{"formula": "CsMnCl3", "sg": "R-3m", "xc": "r2SCAN+U+rVV10", "dNN(Mn–Cl) [angstrom]": 2.51, "dNN(Cs–Cl) [angstrom]": 3.62}
{"formula": "CaMg2As2", "sg": "P-3m1", "xc": "r²SCAN", "dNN(Mg–As) [angstrom]": 2.64, "dNN(Ca–As) [angstrom]": 3.08}
{"formula": "Ba4IrO6", "sg": "R-3c", "xc": "r²SCAN", "dNN(Ir–O) [angstrom]": 2.08, "dNN(Ba–O) [angstrom]": 2.61}
{"formula": "HgCdSe2", "sg": "P3m1", "xc": "r2SCAN+rVV10", "dNN(Cd–Se) [angstrom]": 2.64, "dNN(Hg–Se) [angstrom]": 2.66}
{"formula": "KNaPrNbO5", "sg": "P4/nmm", "xc": "r²SCAN", "dNN(Nb–O) [angstrom]": 1.84, "dNN(Na–O) [angstrom]": 2.26, "dNN(Pr–O) [angstrom]": 2.50, "dNN(K–O) [angstrom]": 2.90}
{"formula": "Mg3Ti9O20", "sg": "P1", "xc": "r2SCAN+U", "dNN(Ti–O) [angstrom]": 1.78, "dNN(Mg–O) [angstrom]": 1.99}
{"formula": "Ba4SnS5", "sg": "I4", "xc": "r2SCAN+rVV10", "dNN(Sn–S) [angstrom]": 2.54, "dNN(Ba–S) [angstrom]": 3.14}
{"formula": "ScInO3", "sg": "Pnma", "xc": "r²SCAN", "dNN(Sc–O) [angstrom]": 2.05, "dNN(In–O) [angstrom]": 2.10}
{"formula": "KPt2S3", "sg": "R-3m", "xc": "r²SCAN", "dNN(Pt–S) [angstrom]": 2.34, "dNN(K–S) [angstrom]": 3.30}
{"formula": "BaNdCuO2(BO3)", "sg": "P4bm", "xc": "r²SCAN", "dNN(B–O) [angstrom]": 1.38, "dNN(Cu–O) [angstrom]": 1.94, "dNN(Nd–O) [angstrom]": 2.48, "dNN(Ba–O) [angstrom]": 2.79}
{"formula": "LaBi5O9", "sg": "Cm", "xc": "r2SCAN+rVV10", "dNN(Bi–O) [angstrom]": 2.05, "dNN(La–O) [angstrom]": 2.47}
{"formula": "CuRhSnS4", "sg": "Imma", "xc": "r²SCAN", "dNN(Cu–S) [angstrom]": 2.30, "dNN(Rh–S) [angstrom]": 2.39, "dNN(Sn–S) [angstrom]": 2.53}
{"formula": "Tl2TiF6", "sg": "P-3m1", "xc": "r²SCAN", "dNN(Ti–F) [angstrom]": 1.88, "dNN(Tl–F) [angstrom]": 2.91}
{"formula": "Na4FeO4", "sg": "P-1", "xc": "r2SCAN+U", "dNN(Fe–O) [angstrom]": 1.79, "dNN(Na–O) [angstrom]": 2.28}
{"formula": "Mg3Cr2Si3O12", "sg": "Ia-3d", "xc": "r2SCAN+U", "dNN(Si–O) [angstrom]": 1.64, "dNN(Cr–O) [angstrom]": 1.97, "dNN(Mg–O) [angstrom]": 2.23}
{"formula": "Rb2LiPO4", "sg": "Cmc21", "xc": "r²SCAN", "dNN(P–O) [angstrom]": 1.54, "dNN(Li–O) [angstrom]": 1.88, "dNN(Rb–O) [angstrom]": 2.85}
{"formula": "shandite-type Ni3Sn2S2", "xc": "r²SCAN", "dNN(Ni–S) [angstrom]": 2.17, "dNN(Ni–Sn) [angstrom]": 2.69}
{"formula": "Be2Sn2As3P", "sg": "C2", "xc": "r²SCAN", "dNN(Be–P) [angstrom]": 2.19, "dNN(Be–As) [angstrom]": 2.28, "dNN(Sn–P) [angstrom]": 2.54}
{"formula": "CeMg2H7", "sg": "P41212", "xc": "r²SCAN", "dNN(Mg–H) [angstrom]": 1.91, "dNN(Ce–H) [angstrom]": 2.33}
{"formula": "Cr2VSe4", "sg": "C2/m", "xc": "r²SCAN", "dNN(Cr–Se) [angstrom]": 2.50, "dNN(V–Se) [angstrom]": 2.61}
{"formula": "Cs3Bi2Br9", "sg": "P-3m1", "xc": "r2SCAN+rVV10", "dNN(Bi–Br) [angstrom]": 2.73, "dNN(Cs–Br) [angstrom]": 3.93}
{"formula": "PdPtS2", "sg": "Pmmm", "xc": "r²SCAN", "dNN(Pt–S) [angstrom]": 2.32, "dNN(Pd–S) [angstrom]": 2.34}
{"formula": "Cs2CoSiO4", "sg": "Cmc21", "xc": "r2SCAN+U", "dNN(Si–O) [angstrom]": 1.63, "dNN(Co–O) [angstrom]": 1.93, "dNN(Cs–O) [angstrom]": 2.99}
{"formula": "Mn3PSe8", "sg": "R-3m", "xc": "r2SCAN+rVV10", "dNN(Mn–Se) [angstrom]": 2.46, "dNN(P–Se) [angstrom]": 2.46}
{"formula": "AgZnPS4", "sg": "Pna21", "xc": "r²SCAN", "dNN(P–S) [angstrom]": 2.05, "dNN(Zn–S) [angstrom]": 2.32, "dNN(Ag–S) [angstrom]": 2.53}
{"formula": "Sr4SbAsO", "sg": "I4mm", "xc": "r2SCAN+rVV10", "dNN(Sr–O) [angstrom]": 2.45, "dNN(Sr–As) [angstrom]": 3.11, "dNN(Sr–Sb) [angstrom]": 3.35}
{"formula": "Mn2Si(P2O7)2", "sg": "C2/c", "xc": "r2SCAN+U", "dNN(P–O) [angstrom]": 1.48, "dNN(Si–O) [angstrom]": 1.60, "dNN(Mn–O) [angstrom]": 2.08}
{"formula": "ZnNiCr4Se8", "sg": "F-43m", "xc": "r²SCAN", "dNN(Ni–Se) [angstrom]": 2.40, "dNN(Zn–Se) [angstrom]": 2.44, "dNN(Cr–Se) [angstrom]": 2.53}
{"formula": "KSmF4", "sg": "Pnma", "xc": "r²SCAN", "dNN(Sm–F) [angstrom]": 2.26, "dNN(K–F) [angstrom]": 2.58}
{"formula": "RbLaF4", "sg": "Pnma", "xc": "r²SCAN", "dNN(La–F) [angstrom]": 2.33, "dNN(Rb–F) [angstrom]": 2.73}
{"formula": "Ag2S3", "sg": "Fdd2", "xc": "r2SCAN+rVV10", "shortest S–S distance [angstrom]": 2.09, "dNN(Ag–S) [angstrom]": 2.47}
{"formula": "thiospinel CuIr2S4", "xc": "r²SCAN", "dNN(Cu–S) [angstrom]": 2.30, "dNN(Ir–S) [angstrom]": 2.37}